{"formula": "Hf3Si2", "sg": "P4/mbm", "xc": "DFT-r2SCAN", "G [GPa]": 105, "modulus of elasticity [GPa]": 256, "Poisson's ratio (μ)": 0.22, "mass density [g/cm³]": 11, "B [GPa]": 149, "universal anisotropy": 0.32, "measured": "density = 10.92 g/cm³ (U3Si2 type)"}
{"formula": "monoclinic Zn3Te2Se", "sg": "Cc", "xc": "r²SCAN+rVV10", "G [GPa]": 26.6, "modulus of elasticity [GPa]": 69.0, "Poisson's ratio (μ)": 0.30, "mass density [g/cm³]": 5.62, "B [GPa]": 56.6, "universal anisotropy": 0.75}